Compound  Symmetry  System  Functional  Remark  Result
scandium trialuminide (Al3Sc)  Pm-3m  Ir impurity, chemical potentials bounded by the elemental phases or spontaneous vacancy formation, competing compounds not considered  r²SCAN  this method missed its lab check  activation energy for Al-vacancy-mediated diffusion at equilibrium under Al-rich conditions, referenced to the most stable site 3.51 eV; activation energy for Al-vacancy-mediated diffusion at equilibrium under Sc-rich conditions, referenced to the most stable site 2.85 eV
gas-phase reaction AsBr3 + H2O → AsBr2(OH) + HBr  -  -  CCSD(T)//PBE0-D3(BJ)  not checked against measurements; the barrier from the reactants' complex may be much higher  apparent enthalpy barrier of the single step at 298 K, relative to infinitely separated reactants 67.2 kJ mol⁻¹
gaseous PdH2  -  name: palladium dihydride  CCSD(T)//ωB97X-D3(BJ)  not checked against measurements; a species has a lower, rearranged form; spin-contaminated  IE_v 8.97 eV
methylated amorphous SiO2 with 2.8 Si-CH3/nm² and 1.4 OH/nm² (model of SiOCH)  -  reaction O-H* + Ru(EtCp)(NC4H4) → O-Ru(EtCp)* + pyrrole (Ru(EtCp)(NC4H4) = (ethylcyclopentadienyl)(pyrrolyl)ruthenium) at a full inhibitor layer of acetic acid (bound by AcOH + OH* → C2H3O2* + H2O; 0.7 per nm²), surface cell area 1.45 nm², p = 10 Pa  transition-state theory on HSE06-D3(BJ)//r2SCAN+rVV10  not checked against measurements; one patch of a glass that a learned potential made; the slab may have a lower form; with estimated vibrations  −k_B d ln k_des/d(1/T) of the gaseous product at 250 °C 0.75 eV; base-10 logarithm of the product desorption rate constant in s⁻¹ at 250 °C 10.2
a-Si3N4 with 4.3 NH2/nm² and 4.3 NH/nm²  -  reaction [C2F3O2]* + Hf(NMe2)4 → NMe2* + [C2F3O2]Hf(NMe2)3 (Hf(NMe2)4 = tetrakis(dimethylamido)hafnium) at a full inhibitor layer of CF3COOH (bound by CF3COOH + NH2* → C2O2F3* + NH3; 3.4 per nm²), less one molecule per cell,, surface cell area 1.16 nm²  ωB97M-V//r2SCAN+rVV10  not checked against measurements; its edge-sharing tetrahedra may be unusually reactive; one patch of a glass that a learned potential made; the slab has a lower form  adsorbed-product state energy with respect to the isolated reactants -1.52 eV; energy of the separated products relative to the separated reactants -0.86 eV
zinc-blende SiGe  F-43m  Cd on Si's site, an ordered alloy, net spin 1 μB at charge -1 and 0 μB at charge -2  HSE  -  ΔQ (-1/-2) 1.76 amu^½ Å; peak atomic displacement for the -1/-2 charge-state pair 0.09 Å
N-terminated rock-salt TiN(111) barrier layer of 15 atomic planes between fcc Ir(111) leads  -  written from the bottom layer up, lattice-matched with 16:13:16 surface cells, strains up to 0.5%, close-packed rows misoriented by 14° at the lower interface and 14° at the upper, upper lead a twin of the lower  r2SCAN + Landauer transport  this method missed its lab check on sharp joins of pure metals; an idealized interface; a lower structure may exist  areal resistance 2.71 fΩ m²; average electron reflection coefficient 83.6 %; ballistic Landauer conductance per unit area 0.3085 ×10¹⁵ S/m²
molybdenum (Mo)  Im-3m  pulled along [111] under a steady isostatic pressure of 8 GPa, otherwise free to deform, stress and strain zeroed after pressurization  r²SCAN  -  strain enthalpy at 15% tensile strain 219.1 meV per atom; strain enthalpy at 17.5% tensile strain 282.2 meV per atom; strain enthalpy at 20% tensile strain 350.6 meV per atom; strain enthalpy at 22.5% tensile strain 422.8 meV per atom; strain enthalpy at 25% tensile strain 496.9 meV per atom; strain enthalpy at 27.5% tensile strain 568.4 meV per atom
a single Pt adatom on Ag(111)  -  -  transition-state theory on r2SCAN+rVV10  this method missed its lab check on barriers; only a scale, as the barrier is under 3 kT  rate constant k_hop(25 °C) per path, easiest direction 2.5e+11 s⁻¹; rate constant k_hop(100 °C) per path, easiest direction 3.7e+11 s⁻¹; rate constant k_hop(250 °C) per path, easiest direction 5.9e+11 s⁻¹; rate constant k_hop(400 °C) per path, easiest direction 7.6e+11 s⁻¹
V_OH defect (one H inside an O vacancy) in a-In-Ga-Zn-O with In:Ga:Zn = 1:3:6  -  Fermi level at E_c, μ referenced to ½E[O2] and ½E[H2]  DD-PBE0  a learned potential made the glass; not checked against measurements; some of its traps are shallow in r2SCAN, and may ionise in a larger cell  standard deviation of the formation energy over sites, charge state -1 0.35 eV
4H-carborundum  -  Co_{i}, 4H polytype, charge 0, spin 1/2, about Cs symmetry, nucleus: Co with 4 C at 1.94 to 2.03 Å and 6 Si at 2.20 to 2.32 Å, part of the defect and with the most spin  HSE  not checked against measurements; this charge is never the stable one  quadrupolar coupling constant C_Q of ⁵⁹Co 120 MHz; EFG asymmetry parameter η 0.79
bare monoclinic HfO2(-111)  -  ordered monolayer of the phosphonic acid C11H23O3P (R-PO(OH)2 → RPO3H* + H*, R = undec-10-enyl, H* on a surface anion), 2.29 molecules per nm², 1 per cell  rev-vdW-DF2  this kind of calculation missed its lab check; protons moved, so the layer isn't quite the equation's product  film thickness from the topmost atom of the uncoated substrate to the topmost atom of the monolayer, ignoring hydrogen 8.3 Å
O-vacancy defect in an a-In-Zn-O film composition of In:Zn = 1:2 (atomic)  -  Δμ = 0 relative to ½O2, E_F = CBM, sample 5 with 156 atoms  r²SCAN  a learned potential made the glass; not checked against measurements  E_f + E_m (lowest formation energy, long-range migration barrier), q = +2 2.77 eV
NH2NH adsorbed on NH-precovered Rh(111) with 7.9 NH per nm²  -  supercell area of 1.01 nm²  optB88-vdW//rev-vdW-DF2  the same calculation in rev-vdW-DF2 missed its lab check on clean surfaces  reaction energy of formation from gaseous NH3 and gaseous H2 2.17 eV; adsorption energy penalty vs. the clean surface (positive = weaker binding) 1.69 eV
an isolated pair of neutral Os and Au atoms  -  lowest electronic state found, spin-unrestricted  scalar-relativistic r2SCAN  -  net number of unpaired spins at a separation of 1.6 Å 3; net number of unpaired spins at a separation of 1.8 Å 3; net number of unpaired spins at a separation of 2 Å 5; net number of unpaired spins at a separation of 2.2 Å 5; net number of unpaired spins at a separation of 2.4 Å 5
ion-pair production in the gas phase (e + Cd(OH)2 → Cd(OH)⁺ + OH⁻ + e)  -  -  r2SCAN-D4//ωB97X-D3(BJ)  not checked against measurements  thermochemical threshold at 0 K 10.22 eV
single Ta atom on freestanding GaS monolayer with one S vacancy in the top S layer  -  -  r2SCAN+rVV10  this method missed its lab check; the top is a crossing of two electronic states  energy of the transition state for crossing the sheet, with the free atom as zero -2.31 eV; ΔE_TS for passing through the sheet (ref. bulk Ta) 5.99 eV; transition-state energy for passing through the sheet, relative to an adatom on the pristine sheet 0.43 eV
the aqueous equilibrium [WO4]²⁻ + H2O2 ⇌ [WO3(O2)]²⁻ + H2O  -  ligand, in any protonation state: peroxide  ωB97M-V/SMD//B3LYP-D4 with no outer waters  not checked against measurements, and ωB97M-V/SMD's mean absolute error on binding constants is 8.1 log units  logarithmic equilibrium constant log K at 25 °C 2.8; ΔG° of reaction at 25 °C -16.2 kJ mol⁻¹
O vacancy near the amorphous SiO2/amorphous InGaZnO4 interface  -  distance from interface 2 into the amorphous InGaZnO4: 3.1 Å  TASK  one site in one model; a metastable level in HSE06; the glass itself may hold the carrier; the same calculation in HSE06 missed its lab check  +1/0 trap level above the valence band edge of amorphous InGaZnO4 1.55 eV
cubic yttrium(III) oxide  Ia-3  P_{Y}, 24d site, 6 oxygen neighbours, average distance 2.28 Å, growth conditions that minimize the formation energy, with phosphorus at -0.07 eV and yttrium at -3.67 eV relative to the pure elements  r2SCAN with HSE06 band edges  not checked against measurements  defect formation energy at the valence band maximum (q = +2) -3.93 eV; defect formation energy at the valence band maximum (q = +1) 0.62 eV; defect formation energy at the valence band maximum (q = 0) 3.50 eV; defect formation enthalpy with the Fermi energy at midgap 1.72 eV
N DB with three Ga back bonds near the SiO2/GaN interfaces on the polar faces  -  1.0 Å into the GaN from interface 2, the N face, (000-1), of GaN against SiO2, total charge 0, reaction: among the atoms of N-H + H′2, a step that breaks H-H and forms N-H and Si-H  r²SCAN  one path at one site in one model; a more direct path may be much lower; only H's modes are counted; not checked against measurements  zero-point energy contribution to the forward reaction barrier for hydrogen (¹H) -0.037 eV; zero-point vibrational energy (ZPVE) correction to the forward barrier height, deuterium case -0.026 eV; zero-point vibrational energy correction to the reverse activation barrier, ordinary hydrogen (¹H) -0.169 eV; ΔZPE of the reverse barrier with deuterium -0.119 eV; zero-point energy correction to the reaction energy, with hydrogen 0.132 eV; zero-point vibrational energy (ZPVE) correction to the energy of reaction, deuterium case 0.093 eV
Ru (0001), bare  -  reaction [C4H10O3P]H* + Hf(NMe2)4 → [C4H10O3P]Hf(NMe2)3* + HNMe2 (Hf(NMe2)4 = tetrakis(dimethylamido)hafnium) at a full inhibitor layer of butylphosphonic acid (bound by BuPO3H2 → PC4H10O3* + ½ H2; 5.7 per nm²), surface cell area 1.57 nm²  r2SCAN+rVV10  not checked against measurements; a lower path may exist; from a constrained structure, not a true saddle; the reference layer relaxed to a lower form  transition-state level, with the zero of energy at the separated reactants 5.01 eV; E_a from the adsorbed state 5.68 eV
non-crystalline InGaZnO4 formed by cooling at 3 kelvin per picosecond  -  O atom (bonded to 1 In, 2 Ga and 1 Zn; 2.71 Å from the defect) at an O vacancy holding one H (charge -1; as H on metal; the missing O was bonded to 1 In, 1 Ga and 2 Zn; nearest metals Ga at 1.7 Å, Zn at 1.9 Å, In at 2.4 Å, Zn at 2.5 Å and Ga at 3.5 Å)  HSE06 on r2SCAN geometries  such values missed their lab check; a learned potential made the glass; it may ionize in a larger cell; metals trap two of the electrons, and in HSE06 such forms are almost never as stable as charge +1  ¹⁷O quadrupolar coupling constant C_Q -4.35 MHz
CH2CHCHCH2* + O* -> CH2CHCCH2* + OH* on Ir (211)  -  -  optB88-vdW//rev-vdW-DF2  not checked against measurements  ΔE_r (each adsorbed species calculated separately) 0.54 eV